crystal; space group; case; theory; remark; near-Fermi-level density of states (DOS, window half-width ≈ 0.2 eV) [states/eV per atom]
NbWCr2N2; P4mm; (110) surface, 8.5 Å film; LDA; doubtful; 0.694
(001) orthorhombic NiB surface; Cmcm; film thickness 10.4 Å; GGA-PBE; -; 0.282